Compound & System & Method & Remark & Result \\
\hline
amorphous SiO2 with 4.1×10¹⁴ OH/cm² & reaction O-H* + MoO2Cl2 → O-MoO2Cl* + HCl at a full inhibitor layer of pyridine (bound by pyridine → pyridine*; 2.1 per nm²), less one molecule per cell,, 1.45 nm² supercell, gas pressure 10 Pa & transition-state theory on HSE06-D3(BJ)//r²SCAN+rVV10 & not checked against measurements; one patch of a glass that a learned potential made; the slab has a lower form; with estimated vibrations & lg(r_net / s⁻¹) per site, competing pathways excluded, T = 250 °C 1.4; lg(r_net / s⁻¹) per site, competing pathways excluded, T = 400 °C 1.0; lg(r_net / s⁻¹) per site, competing pathways excluded, T = 550 °C 0.8 \\
(2×1)-reconstructed Si0.5Ge0.5(100) with each dimer atom capped by one H & reaction Ge-H* + BuSH → Ge-SBu* + H2 (BuSH = butanethiol), 1.22 nm² supercell, gas pressure 10 Pa & transition-state theory on rev-vdW-DF2//r²SCAN+rVV10 & this method missed its lab check on sticking probabilities; one random arrangement of the alloy; with estimated vibrations & lg(r_net / s⁻¹) per site, competing pathways excluded, T = 150 °C -14.4; lg(r_net / s⁻¹) per site, competing pathways excluded, T = 250 °C -11.8; lg(r_net / s⁻¹) per site, competing pathways excluded, T = 350 °C -10.1; lg(r_net / s⁻¹) per site, competing pathways excluded, T = 450 °C -8.8 \\
AlN(0001) with 0.75 ML NH2 + 0.25 ML NH3 on the surface Al atoms & reaction N-H* + MoOCl4 → N-MoCl4(OH)*, 1.00 nm² supercell, gas pressure 10 Pa & transition-state theory on HSE06-D3(BJ)//r²SCAN+rVV10 & r2SCAN+rVV10 missed its lab check on sticking probabilities; an electron probably moves on adsorption; its electronic state is in doubt; other bonds change too; the adsorbed molecule is an ion; the polar slab has an unscreened field; the product can fall back, so it assumes a further step that takes 1 s; with estimated vibrations & lg(r_net / s⁻¹) per site, competing pathways excluded, T = 150 °C -2.3; lg(r_net / s⁻¹) per site, competing pathways excluded, T = 250 °C -4.3; lg(r_net / s⁻¹) per site, competing pathways excluded, T = 350 °C -5.9; lg(r_net / s⁻¹) per site, competing pathways excluded, T = 450 °C -7.0 \\
bare Cu(111) & reaction Ru(EtCp)2 → Ru(EtCp)* + EtCp* (Ru(EtCp)2 = bis(ethylcyclopentadienyl)ruthenium) at a full inhibitor layer of 1,3-dimethylimidazol-2-ylidene (bound by IMe → C5H7N2* + ½ H2; 3.4 per nm²), 1.48 nm² cell, gas at 10 Pa & transition-state theory on r²SCAN+rVV10 & not checked against measurements; a surface atom is drawn up, over an unknown barrier; from a constrained structure, not a true saddle; the final products' energy is unknown; with estimated vibrations & lg(r_net / s⁻¹) per site, competing pathways excluded, T = 150 °C -42.3; lg(r_net / s⁻¹) per site, competing pathways excluded, T = 250 °C -34.3; lg(r_net / s⁻¹) per site, competing pathways excluded, T = 350 °C -28.8 \\
clean TiN(100) surface & reaction [C5H7O2]* + Mo(NtBu)2(NMe2)2 → NMe2* + [C5H7O2]Mo(NtBu)2(NMe2)* (Mo(NtBu)2(NMe2)2 = bis(tert-butylimido)bis(dimethylamido)molybdenum) at a full inhibitor layer of acetylacetone (enol) (bound by Hacac → C5H7O2* + ½ H2; 3.4 per nm²), less one molecule per cell,, 1.78 nm² supercell, gas pressure 10 Pa & transition-state theory on optB88-vdW//r²SCAN+rVV10 & not checked against measurements; an unconfirmed saddle; other bonds change too; with estimated vibrations & lg(r_net / s⁻¹) per site, competing pathways excluded, T = 150 °C -30.6; lg(r_net / s⁻¹) per site, competing pathways excluded, T = 250 °C -26.1; lg(r_net / s⁻¹) per site, competing pathways excluded, T = 350 °C -23.1 \\
bare W(110) slab & reaction Ru(EtCp)2 → C14H17Ru* + H* (by C-H scission; Ru(EtCp)2 = bis(ethylcyclopentadienyl)ruthenium) at a full inhibitor layer of butanethiol (bound by BuSH → C4H9* + S* + ½ H2; 2.7 per nm²), 1.48 nm² supercell, gas pressure 10 Pa & transition-state theory on optB88-vdW//r²SCAN+rVV10 & not checked against measurements; an unconfirmed saddle; assumes that the H is carried off; the inhibitors move aside, over an unknown barrier; with estimated vibrations & lg(r_net / s⁻¹) per site, competing pathways excluded, T = 150 °C -3.7; lg(r_net / s⁻¹) per site, competing pathways excluded, T = 250 °C -3.3; lg(r_net / s⁻¹) per site, competing pathways excluded, T = 350 °C -3.1 \\
non-crystalline Si3N4 with 4.3 surface NH2 and 4.3 surface NH per square nanometer & reaction [C2H4S2]H* + HfCl4 → [C2H4S2]HfCl3* + HCl at a full inhibitor layer of 1,2-ethanedithiol (bound by ethanedithiol + NH2* → C2H5S2* + NH3; 3.4 per nm²), less one molecule per cell,, 1.16 nm² supercell, gas pressure 10 Pa & transition-state theory on ωB97M-V//r²SCAN+rVV10 & not checked against measurements; a lower path may exist; its edge-sharing tetrahedra may be unusually reactive; one patch of a glass that a learned potential made; the reference layer relaxed to a lower form; the slab has a lower form; with estimated vibrations & lg(r_net / s⁻¹) per site, competing pathways excluded, T = 150 °C -7.3; lg(r_net / s⁻¹) per site, competing pathways excluded, T = 250 °C -3.5; lg(r_net / s⁻¹) per site, competing pathways excluded, T = 350 °C -2.6 \\
amorphous TiO2 with 4.1 OH per nm² & reaction Ru(tmm)(CO)3 → Ru(tmm)(CO)2* + CO (Ru(tmm)(CO)3 = tricarbonyl(trimethylenemethane)ruthenium) at a full inhibitor layer of butylphosphonic acid (bound by BuPO3H2 + OH* → PC4H10O3* + H2O; 3.4 per nm²), less one molecule per cell,, 1.46 nm² cell, gas at 10 Pa & transition-state theory on HSE06-D3(BJ)//r²SCAN+rVV10 & not checked against measurements; a lower path may exist; no saddle was found; one patch of a glass that a learned potential made; the products lie above the transition state; the reference layer relaxed to a lower form; with estimated vibrations & lg(r_net / s⁻¹) per site, competing pathways excluded, T = 150 °C -24.8; lg(r_net / s⁻¹) per site, competing pathways excluded, T = 250 °C -20.1; lg(r_net / s⁻¹) per site, competing pathways excluded, T = 350 °C -17.0 \\
bare Ru(0001) slab & reaction HfCp(NMe2)3 → C11H22HfN3* + H* (by C-H scission; HfCp(NMe2)3 = (cyclopentadienyl)tris(dimethylamido)hafnium) at a full inhibitor layer of 1,3-dimethylimidazol-2-ylidene (bound by IMe → C5H7N2* + ½ H2; 3.8 per nm²), 1.57 nm² supercell, gas pressure 10 Pa & transition-state theory on rev-vdW-DF2//r²SCAN+rVV10 & not checked against measurements; from a constrained structure, not a true saddle; the final products' energy is unknown; with estimated vibrations & lg(r_net / s⁻¹) per site, competing pathways excluded, T = 150 °C -45.2; lg(r_net / s⁻¹) per site, competing pathways excluded, T = 250 °C -37.9; lg(r_net / s⁻¹) per site, competing pathways excluded, T = 350 °C -32.9 \\
hydroxylated m-ZrO2(-111), bridging OH coverage 4.5 nm⁻² & reaction MoCl5 → MoCl4* + Cl* at a full inhibitor layer of acetic acid (bound by AcOH + OH* → C2H3O2* + H2O; 4.5 per nm²), 1.33 nm² supercell, gas pressure 10 Pa & transition-state theory on rev-vdW-DF2//r²SCAN+rVV10 & not checked against measurements; a higher saddle may lie on the way; a surface atom is drawn up, over an unknown barrier; an unconfirmed saddle; other bonds change too; the product can fall back, so it assumes a further step that takes 1 s; with estimated vibrations & lg(r_net / s⁻¹) per site, competing pathways excluded, T = 250 °C -7.3; lg(r_net / s⁻¹) per site, competing pathways excluded, T = 400 °C -6.3; lg(r_net / s⁻¹) per site, competing pathways excluded, T = 550 °C -7.3 \\
Cu2O(100) with 5.6 bridging OH per nm² (a model of copper's native oxide) & reaction Hf(NMe2)4 → Hf(NMe2)3* + NMe2* (Hf(NMe2)4 = tetrakis(dimethylamido)hafnium) at a full inhibitor layer of aniline (bound by aniline + OH* → C6H6N* + H2O; 4.2 per nm²), less one molecule per cell,, 1.43 nm² cell, gas at 10 Pa & transition-state theory on optB88-vdW//r²SCAN+rVV10 & not checked against measurements; a product has no bond to the surface, and might desorb; a surface atom is drawn up, over an unknown barrier; from a constrained structure, not a true saddle; the product can fall back, so it assumes a further step that takes 1 s; the top may be a constrained point on the way into the layer; with estimated vibrations & lg(r_net / s⁻¹) per site, competing pathways excluded, T = 150 °C -21.0; lg(r_net / s⁻¹) per site, competing pathways excluded, T = 250 °C -18.2; lg(r_net / s⁻¹) per site, competing pathways excluded, T = 350 °C -16.4 \\
amorphous Al2O3 with 7.2×10¹⁴ OH/cm² & reaction [C6H6N]* + MoOF4 → F* + [C6H6N]MoOF3 at a full inhibitor layer of aniline (bound by aniline + OH* → C6H6N* + H2O; 4.5 per nm²), less one molecule per cell,, 1.11 nm² supercell, gas pressure 10 Pa & transition-state theory on optB88-vdW//r²SCAN+rVV10 & not checked against measurements; from a constrained structure, not a true saddle; in the adsorbed product the ligand only bridges to the surface; its electronic state is in doubt; one patch of a glass that a learned potential made; the slab has a lower form; with estimated vibrations & lg(r_net / s⁻¹) per site, competing pathways excluded, T = 250 °C 1.5; lg(r_net / s⁻¹) per site, competing pathways excluded, T = 400 °C 1.0; lg(r_net / s⁻¹) per site, competing pathways excluded, T = 550 °C 0.7 \\